DFT results

rev-vdW-DF2 run on reaction Ni(cyclo[C(CHCH3)CHCHCHCH])(EtCp)* → Ni(EtCp)* + cyclo[C(CHCH3)CHCHCHCH]* on Al-terminated NiAl(100) finished: d(Ni–C) at the transition state for the bond being cleaved = 3.14 Å, modulus of the imaginary harmonic frequency of the transition structure on a rigid slab = 23 cm⁻¹, Bader charge on the adsorbate in the transition state (net) = -3.74 e, zero-point vibrational energy correction to the forward reaction barrier = 0.03 eV
HSE06 ΔSCF on r²SCAN+rVV10 geometries run on surface-hydroxylated m-HfO2(-111) (2.3 OH_t and 2.3 OH_br per nm²), C atom (in a molecule with no bond to the surface; bonded to 3 C and Ru; one of 2 alike) of intact adsorbed Ru(EtCp)2, adsorbed at a surface density of 0.76 × 10¹⁴ per cm² (remark: not checked against measurements) finished: core-level C 1s binding-energy shift (relative to C bonded to 3 C and Ru in gaseous Ru(EtCp)2) = -0.22 eV
GGA-PBEsol run on amorphous InGaZnO4 with a surface OH density of 6.9 nm⁻², band of the bend of OH bonded to Ga and In (mixed with the W-F stretch of F bonded to W; the 4th highest in wavenumber of 4 such; one mode per cell) at the reacting site after the step O-H* + O-WF5* → (O)2WF4* + HF (earlier: WF6 binds at O-H and loses F as HF), 1.2 nm² surface cell (remark: such values missed their lab check in r2SCAN+rVV10; one small patch, and a learned potential made the glass; the product may have lower forms) finished: harmonic wavenumber = 594 cm⁻¹
r²SCAN+rVV10 run on H-adsorbed β-Si3N4(0001) (rearranged, initially bare, 4.0 atoms/nm²), 1.50 nm² supercell finished: mean QTAIM (Bader) atomic charge of added H bonded to 1 N = 0.40 e, average H-N distance for added H with 1 bonded N neighbors = 1.014 Å
r²SCAN with semicore states run on amorphous phase of In-Ga-Zn-O with 3:1:1 cation stoichiometry, In atom (bonded to 6 O at 2.12 to 2.35 Å), pristine structure from quench run 6 (remark: such values missed their lab check, which had only other elements; a learned potential made the glass) finished: quadrupole coupling constant C_Q of ¹¹⁵In = -84 MHz
rev-vdW-DF2 run on the reaction SiH2I2* → SiH2I* + I* on Si-terminated C54-TiSi2(111) precovered with 5.9 I per nm², 1.36 nm² cell (remark: the layer has a lower arrangement that the search missed; the surface itself rearranges) finished: d(I–Si) at the transition state for the bond being cleaved = 2.82 Å, modulus of the imaginary harmonic frequency of the transition structure on a rigid slab = 32 cm⁻¹, Bader charge on the adsorbate in the transition state (net) = -0.27 e, zero-point vibrational energy correction to the forward reaction barrier = -0.03 eV
PBEsol on r²SCAN geometries run on Ti2CN [I41/amd], interstitial Pd, an ordered alloy (remark: not checked against measurements; it pushes an atom of N off its site) finished: heat of solution of Pd from bulk palladium = 7.66 eV
DD-PBE0 on HSE06 geometries run on zinc-blende SiGe, Pd_Si center, an ordered alloy, charge -1, spin 1/2, about C1 symmetry, nucleus: Pd with 4 Ge at 2.39 to 2.42 Å, part of the defect and with the most spin (remark: not the lowest state that a search found; the ground state is unsure; sensitive to the k-mesh) finished: spin-up minus spin-down electron count in the atom's Voronoi cell = 0.215 electrons
rev-vdW-DF2//r²SCAN+rVV10 run on sixfold-coordinated site on the α-AlF3 (01-12) surface, reaction Al* + 3 F* + 3 HNMe2(g) → Al vacancy + Al(NMe2)3(g) + 3 HF(g) at a top Al atom (originally bonded to 6 F), 1.92 nm² supercell (remark: r2SCAN+rVV10 missed its lab check on which materials etch) finished: overall reaction energy per removed atom = 7.83 eV
r²SCAN+rVV10 run on α-cristobalite SiO2(101) with 4.9 single silanols per nm², reaction O-H* + CrCp2 → O-Cr(C5H5)* + CpH (first ligand exchange), 1.63 nm² cell (remark: not checked against measurements) finished: binding energy before reaction (negative if bound) = -0.75 eV, reaction energy with both reactants and products at infinite separation = 0.76 eV, reaction energy ΔE, separated reactants → separated products, at the most favorable site found = 0.05 eV, product-complex energy relative to the separated reactants (products adsorbed, not yet desorbed) = -0.54 eV, E_des (product) = 1.30 eV
GGA-PBEsol run on HfO2:Er (Pca2₁, 6.25% cation-site substitution, 1.56% of O sites vacant for charge balance), polar-phase (111) in-plane lattice, ε∥ = -2%, this phase in its lowest-energy epitaxial orientation, single quasirandom Hf30Er2O63 supercell (remark: not checked against measurements) finished: film energy relative to the polar orthorhombic phase (Pca2_1) film = -0.7 meV per formula unit
PBEsol on HSE06 geometries run on AlN, C_N–Mg_Al, charge -1, spin 1/2, about C3v symmetry, nucleus: N with 4 Al at 1.88 to 1.92 Å, 2.94 Å from the atom with the most spin, mean of 3 alike finished: ¹⁴N Fermi contact hyperfine constant = 5.47 MHz, dipolar hyperfine coupling T of ¹⁴N (A∥ = A_iso + 2T) = 2.40 MHz, quadrupolar coupling constant CQ for nitrogen-14 = 0.09 MHz, spin-up minus spin-down electron count in the atom's Voronoi cell = 0.046 electrons
rev-vdW-DF2 run on CH3CHOH adsorbed on Ru(0001) precovered with 2.9 tmm per nm², 1.02 nm² cell, tmm: trimethylenemethane finished: minimum adsorbate–surface C–Ru distance = 2.17 Å, minimum adsorbate–surface H–Ru distance = 1.92 Å, minimum adsorbate–surface O–Ru distance = 2.26 Å, maximum C–H bond distance in the adsorbate = 1.16 Å, C–C bond length in the adsorbate = 1.53 Å, r(C–O) within the adsorbate = 1.50 Å
r²SCAN run on amorphous oxide of In and Ga in the atomic ratio 1:1, O atom (bonded to 3 In and 1 Ga; to 2 In and 1 Ga without the defect; 3.14 Å from the defect) at an O vacancy holding two H (charge 0; as two H on metals; the missing O was bonded to 2 In and 2 Ga; nearest metals Ga at 2.2 Å, Ga at 2.2 Å, In at 2.3 Å, In at 2.8 Å and In at 3.4 Å) (remark: not checked against measurements; a learned potential made the glass; with the core hole its sign may differ) finished: initial-state ΔBE(O 1s) vs. the O mean in the defect-free film = 0.06 eV, initial-state contribution to the O 1s binding energy shift, referenced to the same atom with no defect present = 0.28 eV
ωB97M-V/C-PCM//B3LYP-D4 run on oxidation of Si(OH)3–SnH3 (SiGeSn model cluster) at the Si–Sn bond by CH3COOOH(aq), 3 further explicit waters, etchant at 1 mol/L, a second alternative to the lowest path found, multistep oxidation (remark: this method missed its lab check) finished: maximum Gibbs energy rise from the reactants or any minimum to a later transition state at 25 °C = 82.7 kJ/mol
r²SCAN run on V_N near the interface of coherently strained Al0.5Ga0.5N on GaN(0001), 3.5-Å depth in Al0.5Ga0.5N relative to interface 1, where Al0.5Ga0.5N meets the (0001) Ga-face of GaN, 2 bonds to Al and 2 to Ga (remark: one site in one model; the same calculation in HSE06 missed its lab check) finished: +3/+1 CTL relative to the GaN VBM = 0.08 eV